DFT results

compound  space group  theory  remark  mean atomic volume [Å³/atom]
CaUSi4  Cm  DFT (PBEsol)  not the ground state  18.4